Computed values

ilmenite-type MgGeO3, -1.5% uniaxial strain along [1-100]
functional: PBEsol
strain-induced change in total energy: 2.120 meV per atom
uniaxial stress (tension positive): -4.415 GPa

half-Heusler TiPtGe, +2.4% biaxial strain in the (110) plane
functional: TASK
remark: doubtful
average electron effective mass: 0.55 m0

Ruddlesden-Popper Sr2SnO4 [No. 139], -1% uniaxial strain along [110]
functional: PBEsol
volume per atom: 14.7 Å³ per atom

Sr3SiO [No. 62], +4.5% shear strain between [010] and [001]
functional: PBEsol
remark: doubtful: the gap is so narrow that the bands may be inverted
average electron effective mass: 0.12 m0

Pd7Ge [No. 225]
functional: GFN1-xTB (tight binding)
compression modulus: 136 GPa

In2S2Se [No. 166], on the lattice of Sb2S2Se
functional: LDA
remark: doubtful: it relaxed to a cell whose proportions differ from the given one's by over 8%
elastic modulus C44: 11.63 GPa
Poisson's ratio (Voigt–Reuss–Hill average): 0.181

Sn3PtS6Se2 [C2/m]
functional: HSE06
calculated electronic band gap: 1.69 eV

C6H5FN2 [No. 2], at 4.5 GPa
functional: r2SCAN+D3(BJ)
remark: doubtful
average electron effective mass: 3.87 m0